DFT results

We ran r2SCAN meta-GGA on cubic intermetallic ZrTiMoPd (F-43m, cubic) and found that its a is 6.463 angstrom, its calculated density is 8.401 g/cm^3, its average nearest-neighbour interatomic distance is 2.799 angstrom and its closest atom–atom distance is 2.799 angstrom.
We ran r2SCAN meta-GGA on the (010) surface of Ba2SiO4 (P21/m) (11.4 Å film) and found that its surface energy is 0.63 J/m².
We ran r2SCAN meta-GGA on tetragonal intermetallic V₂Ru₃ (I4/mmm, tetragonal) and found that its electronic density of states near the Fermi level (within about 0.4 eV) is 0.797 states/eV per atom.
When Ge substituting for Au in CuAuO2 (I4122) (1 in 8) is calculated with r2SCAN+SOC, the electronic density of states near the Fermi level (within about 0.4 eV) is 0.451 states/eV per atom.
When a neutral vacant F site (next to 1 Hg and 2 Li) in monoclinic F₆HHgLi₂ (C2/m, monoclinic) (30-atom cell, from the pure elements) is calculated with DFT-LDA (remark: doubtful: it includes the strain energy of another functional's geometry), the energy of formation is 1.46 eV.
We ran r2SCAN meta-GGA on orthorhombic Al₃As₂BSb₂ (Cmm2, orthorhombic) and found that its V/N is 23.4 Å^3/atom.
We ran r2SCAN+rVV10 on a neutral Se antisite on the Ni site (4-fold site) in tetragonal silver nickel selenide (AgNi₅Se₈) (I-4m2, tetragonal) (28-atom cell, from the pure elements) and found that its energy of formation is 1.57 eV.
When a neutral vacant Sc site (site 2 of 2) in triclinic scandium zinc vanadium oxide (Sc₂ZnVO₆) (P1, triclinic) (30-atom cell) is calculated with DFT-LDA, the calculated max. energy gap near EF is 2.013 eV and the calculated HOMO-LUMO energy gap ΔEHL is 2.013 eV.
When a (11-20)-cut slab of tantalum molybdenum carbide (TaMo₂C) (about 8 Å thick (on the ordered crystal's own axes), with Cr for the outermost Mo) is calculated with HSE06 hybrid DFT, the magnetic moment is 0.58 μB/atom.
We ran HSE06 hybrid DFT on a neutral vacant F site in orthorhombic Cl₂F₂PdRb₂ (Pmm2, orthorhombic) (28-atom cell, from the pure elements) (remark: doubtful: it includes the strain energy of another functional's geometry) and found that its energy of formation is 3.86 eV.
When a Ta-for-Zr substitution in trigonal zirconium tin platinum sulfide (ZrSnPtS₆) (P3m1, trigonal) (1 in 4) is calculated with r2SCAN+D3(BJ) (remark: doubtful), the total spin moment ms of the cell is 0.124 μ_B and the maximum spin magnetic moment on a single atom is 0.039 μ_B.
When Sc substituting for Hf in Hf3ZrC2 (R-3m) (1 in 12) is calculated with PET-OMat-S (machine-learned potential), the substitutional energy is 0.34 eV.
When a Ge-for-Ni substitution in rhombohedral LaNiO₃ (1 in 8) is calculated with HSE06 hybrid DFT, the electronic density of states near the Fermi level (within about 0.4 eV) is 0.177 states/eV per atom.
When Ga substituting for Zn in MgNi4Zn (F-43m) (1 in 4) is calculated with HSE06 hybrid DFT, the electronic density of states near the Fermi level (within about 0.4 eV) is 0.616 states/eV per atom.
We ran HSE06 hybrid DFT on a Mg-for-Ti substitution in orthorhombic BaTiO₃ (BTO) (Amm2, orthorhombic) (1 in 8) (remark: doubtful: the cell isn't fully relaxed) and found that its calculated max. energy gap near EF is 3.429 eV, its calculated HOMO-LUMO energy gap ΔEHL is 0.244 eV, its total spin moment ms of the cell is 2 μ_B and its maximum spin magnetic moment on a single atom is 0.415 μ_B. In experiments on BaTiO3 (perovskite), the band gap is 3.2 eV (approximate, undoped).
We ran r2SCAN meta-GGA on a F-for-O substitution in kappa-phase Mo₄O₃Zr₉ (1 in 6) and found that its electronic density of states near the Fermi level (within about 0.4 eV) is 0.640 states/eV per atom.
When trigonal BaCa₂MgO₈Sn₂ (P-3, trigonal) is calculated with HSE06 hybrid DFT, the electron band mass is 0.39 m0.
When a neutral Ta antisite on the Nb site (site 4 of 5) in monoclinic As₂Nb₅P₄Ta (Cm, monoclinic) (36-atom cell) is calculated with HSE12s, the electronic density of states near the Fermi level (within about 0.4 eV) is 0.158 states/eV per atom.
We ran BEEF-vdW on O substituting for N (site 2 of 2) in B5N4P (Imm2) (1 in 20) and found that its calculated max. energy gap near EF is 0.524 eV and its calculated HOMO-LUMO energy gap ΔEHL is 0.000 eV.
We ran PBEsol+DMFT on a neutral vacant Si site in orthorhombic hafnium molybdenum silicide (HfMoSi) (Pnma, orthorhombic) (24-atom cell) and found that its largest screened d-shell local moment in the paramagnetic phase is 0.107 μ_B and its largest instantaneous d-electron local moment is 1.755 μ_B.
We ran GGA-PBEsol on a neutral vacant Ga site (site 3 of 3) in orthorhombic intermetallic HfFe₆Ga₆ (Immm, orthorhombic) (26-atom cell) and found that its electronic density of states near the Fermi level (within about 0.4 eV) is 0.644 states/eV per atom, its spin polarization near EF is -27.81 %, its total spin moment ms of the cell is 21.35 μ_B and its maximum spin magnetic moment on a single atom is 1.958 μ_B.
We ran r2SCAN meta-GGA on a Se-for-As substitution (next to 4 In) in monoclinic As₂Ga₂In₃Sb₃ (C2, monoclinic) (1 in 6) and found that its a is 6.242 angstrom, its unit cell dimension b is 31.08 angstrom, its unit-cell edge length c is 4.437 angstrom, its mean dopant–neighbour distance over the 4 closest atoms is 2.776 angstrom and its lattice volume change on a per-atom basis is 1.019 %.
When orthorhombic sodium thallium iodide (Na₄TlI₅) (Immm, orthorhombic) is calculated with GGA-PBEsol (remark: doubtful), the electron band mass is 0.36 m0.
When Nb3Ir (Pm-3n) is calculated with r2SCAN meta-GGA, the a is 5.147 angstrom. When it is measured, a = 5.133 Å (A15).